r2SCAN gives monoclinic TbDySi2O7 in C2 an occupation n_5d per Tb atom of 1.1, an occupied Tb 5d band centre relative to the VBM of -2.71 eV, an occupation n_5d per Dy atom of 1.1, an occupied Dy 5d band centre relative to the VBM of -2.72 eV, an occupation n_3p per Si atom of 0.9 and an occupied Si 3p band centre relative to the VBM of -3.86 eV.
r2SCAN+rVV10 gives rhombohedral TlTbTe2 in R-3m an occupation n_6s per Tl atom of 1.9, an occupied Tl 6s band centre relative to the VBM of -5.46 eV, an occupation n_6p per Tl atom of 1.0, an occupation n_5d per Tb atom of 1.9, an occupation n_5s per Te atom of 1.7 and an occupied Te 5s band centre relative to the VBM of -11.29 eV.
r2SCAN predicts that SrPtSeO6 in P312 has an occupation n_5d per Pt atom of 7.6, an occupied Pt 5d band centre relative to the VBM of -3.55 eV, an occupation n_4p per Se atom of 1.4, an occupied Se 4p band centre relative to the VBM of -6.92 eV, an occupation n_2p per O atom of 4.9 and an occupied O 2p band centre relative to the VBM of -3.39 eV.
r2SCAN predicts that tetragonal YCo2SiP in I4mm has an occupation n_4d per Y atom of 2.3, an occupied Y 4d band center relative to the Fermi level of -3.20 eV, an occupation n_3d per Co atom of 8.0, an occupied Co 3d band center relative to the Fermi level of -2.08 eV, an occupation n_3p per Si atom of 3.0 and an occupied Si 3p band center relative to the Fermi level of -3.91 eV.
r2SCAN+rVV10 gives Ca3Y3MgTe8 in R-3m an occupation n_4d per Y atom of 2.0, an occupation n_5s per Te atom of 1.8, an occupied Te 5s band center relative to the Fermi level of -11.95 eV, an occupation n_5p per Te atom of 5.0 and an occupied Te 5p band center relative to the Fermi level of -3.56 eV.
r2SCAN gives Pb2OsO5 in Immm an occupation n_6s per Pb atom of 1.7, an occupied Pb 6s band center relative to the Fermi level of -6.63 eV, an occupation n_6p per Pb atom of 0.9, an occupied Pb 6p band center relative to the Fermi level of -4.30 eV, an occupation n_5d per Os atom of 5.2 and an occupied Os 5d band center relative to the Fermi level of -4.87 eV.
r2SCAN predicts that trigonal Ca3Co2Cu2As4 in P-3m1 has an occupation n_4p per As atom of 4.5 and an occupied As 4p band center relative to the Fermi level of -3.15 eV.
r2SCAN gives monoclinic GdMgB5O10 in P2_1/c an occupation n_2p per O atom of 4.9 and an occupied O 2p band centre relative to the VBM of -2.93 eV.
r2SCAN predicts that orthorhombic Sc3AlC3 in Pnma has an occupation n_3d per Sc atom of 1.7, an occupation n_3p per Al atom of 1.7, an occupation n_2p per C atom of 3.6 and an occupied C 2p band centre relative to the VBM of -2.20 eV.
r2SCAN gives trigonal ZnSnTeO6 in P-31c an occupation n_5s per Te atom of 0.7, an occupied Te 5s band centre relative to the VBM of -9.81 eV, an occupation n_5p per Te atom of 1.2, an occupied Te 5p band centre relative to the VBM of -5.67 eV, an occupation n_2p per O atom of 5.1 and an occupied O 2p band centre relative to the VBM of -2.70 eV.
r2SCAN predicts that monoclinic Re3P4 in C2/m has an occupation n_5d per Re atom of 6.0, an occupied Re 5d band center relative to the Fermi level of -3.31 eV, an occupation n_3p per P atom of 3.4 and an occupied P 3p band center relative to the Fermi level of -4.61 eV.
r2SCAN gives orthorhombic CaLaGa3O7 in Cmm2 an occupation n_4p per Ga atom of 0.8, an occupied Ga 4p band centre relative to the VBM of -2.87 eV, an occupation n_2p per O atom of 5.0 and an occupied O 2p band centre relative to the VBM of -1.69 eV.
r2SCAN+rVV10 gives monoclinic NaTl2PaS4 in P2/m an occupation n_6s per Tl atom of 1.9, an occupied Tl 6s band centre relative to the VBM of -4.27 eV, an occupation n_6p per Tl atom of 0.9, an occupation n_6d per Pa atom of 2.7, an occupation n_5f per Pa atom of 1.7 and an occupied Pa 5f band centre relative to the VBM of -1.53 eV.
r2SCAN predicts that orthorhombic Hf3TiIn4 in Pmna has an occupation n_5p per In atom of 2.3 and an occupied In 5p band center relative to the Fermi level of -3.23 eV.
r2SCAN predicts that tetragonal TaPt6Al in P4/mmm has an occupation n_5d per Ta atom of 3.7, an occupied Ta 5d band center relative to the Fermi level of -4.51 eV, an occupation n_5d per Pt atom of 9.0, an occupied Pt 5d band center relative to the Fermi level of -4.08 eV, an occupation n_3p per Al atom of 2.1 and an occupied Al 3p band center relative to the Fermi level of -5.23 eV.
r2SCAN gives monoclinic Cu3Zn2Ga8 in P2/m an occupation n_3d per Cu atom of 9.7, an occupied Cu 3d band center relative to the Fermi level of -3.81 eV, an occupation n_3d per Zn atom of 9.9, an occupied Zn 3d band center relative to the Fermi level of -7.96 eV, an occupation n_4s per Ga atom of 1.2 and an occupied Ga 4s band center relative to the Fermi level of -6.39 eV.
r2SCAN predicts that Rb4TlF5 in I4 has an occupation n_2p per F atom of 5.8 and an occupied F 2p band centre relative to the VBM of -1.89 eV.
r2SCAN predicts that CuCrGeS4 in Imma has an occupation n_4p per Ge atom of 2.1, an occupation n_3p per S atom of 4.6 and an occupied S 3p band centre relative to the VBM of -3.57 eV.
r2SCAN predicts that rhombohedral YCo3 in R-3m has an occupation n_4d per Y atom of 2.4, an occupied Y 4d band center relative to the Fermi level of -2.49 eV, an occupation n_3d per Co atom of 7.8 and an occupied Co 3d band center relative to the Fermi level of -2.51 eV.
r2SCAN gives tetragonal La2Ni3CuAs4 in P-4m2 an occupation n_5d per La atom of 2.3, an occupation n_4f per La atom of 0.2, an occupied La 4f band center relative to the Fermi level of -1.99 eV, an occupation n_3d per Ni atom of 8.9, an occupied Ni 3d band center relative to the Fermi level of -2.08 eV and an occupation n_3d per Cu atom of 9.7.
r2SCAN predicts that tetragonal Sc2ZrCuO in P4/mmm has an occupation n_2p per O atom of 4.9 and an occupied O 2p band center relative to the Fermi level of -7.36 eV.
r2SCAN predicts that tetragonal RaLaMgRuO6 in I-4 has an occupation n_2p per O atom of 5.0 and an occupied O 2p band centre relative to the VBM of -2.67 eV.
r2SCAN predicts that monoclinic Al2S3 (aluminum sulfide) in C2/m has an occupation n_3p per Al atom of 1.6, an occupation n_3p per S atom of 4.8 and an occupied S 3p band centre relative to the VBM of -2.83 eV.
r2SCAN+rVV10 gives triclinic C17H14O7 in P-1 an occupation n_2p per C atom of 2.5, an occupied C 2p band centre relative to the VBM of -5.80 eV, an occupation n_1s per H atom of 0.6, an occupied H 1s band centre relative to the VBM of -6.43 eV, an occupation n_2p per O atom of 4.3 and an occupied O 2p band centre relative to the VBM of -5.34 eV.
r2SCAN predicts that monoclinic Ta2NbC2 in C2/c has an occupation n_5d per Ta atom of 3.8, an occupied Ta 5d band center relative to the Fermi level of -3.39 eV, an occupation n_4d per Nb atom of 4.1, an occupied Nb 4d band center relative to the Fermi level of -3.31 eV, an occupation n_2p per C atom of 3.3 and an occupied C 2p band center relative to the Fermi level of -4.65 eV.
r2SCAN predicts that Ho(CH3ON)2(HCO2)3 in C2 has an occupation n_2p per N atom of 4.1, an occupied N 2p band centre relative to the VBM of -5.19 eV, an occupation n_1s per H atom of 0.7, an occupied H 1s band centre relative to the VBM of -5.99 eV, an occupation n_5d per Ho atom of 1.2 and an occupied Ho 5d band centre relative to the VBM of -3.96 eV.
r2SCAN predicts that hexagonal YbZnSn in P6_3mc has an occupation n_5s per Sn atom of 1.3, an occupied Sn 5s band center relative to the Fermi level of -8.03 eV, an occupation n_5p per Sn atom of 3.3 and an occupied Sn 5p band center relative to the Fermi level of -2.78 eV.
r2SCAN gives La6CS5 in C2/m an occupation n_5d per La atom of 2.0, an occupation n_4f per La atom of 0.2, an occupied La 4f band center relative to the Fermi level of -2.52 eV, an occupation n_2p per C atom of 3.2, an occupied C 2p band center relative to the Fermi level of -1.73 eV and an occupation n_3p per S atom of 4.5.
r2SCAN predicts that monoclinic Rb2Au2Sn in C2/c has an occupation n_5p per Sn atom of 3.1 and an occupied Sn 5p band center relative to the Fermi level of -2.32 eV.
r2SCAN+rVV10 gives monoclinic PaHf2Se6 in C2/m an occupation n_6d per Pa atom of 2.6, an occupation n_5f per Pa atom of 1.7, an occupied Pa 5f band center relative to the Fermi level of -1.69 eV, an occupation n_5d per Hf atom of 2.6, an occupation n_4p per Se atom of 4.4 and an occupied Se 4p band center relative to the Fermi level of -3.49 eV.
r2SCAN+U gives MnIn2VCl6 in P-1 an occupation n_3d per Mn atom of 5.2, an occupied Mn 3d band centre relative to the VBM of -4.21 eV, an occupation n_5s per In atom of 2.0, an occupied In 5s band centre relative to the VBM of -2.59 eV, an occupation n_5p per In atom of 0.7 and an occupation n_3d per V atom of 3.6.
r2SCAN gives LaCuSnS3 in P21/m an occupation n_5d per La atom of 1.8, an occupation n_4f per La atom of 0.2, an occupied La 4f band centre relative to the VBM of -2.15 eV, an occupation n_3d per Cu atom of 9.7, an occupied Cu 3d band centre relative to the VBM of -2.11 eV and an occupation n_5s per Sn atom of 1.9.